DFT results

With DFT-r2SCAN, we obtain for the (011) surface of Ag₂CrGe₈Te₁₁ in P1 a surface formation energy of 0.2 J/m².